crystal, symmetry, method, states at the Fermi level [per eV per atom]
Sr2AgGa intermetallic, P21/m, r²SCAN, 0.55